Simulation summary

* LiZrIn2 (Fm-3m): DFT-r2SCAN formation energy -0.22 eV/atom
* tetragonal BeCaF4 (I4_1/a): DFT-r2SCAN formation energy -3.89 eV/atom